Computed values

Crystal & Symmetry & Case & Theory & Remark & Formation energy [eV] \\
\hline
rhombohedral In$_4$BiCuSe$_8$ & R3m & neutral indium-site vacancy (4-fold site), 28-atom host supercell, chemical potentials taken from the elemental phases & HSE06 & doubtful: it includes the strain energy of another functional's geometry & 3.41 \\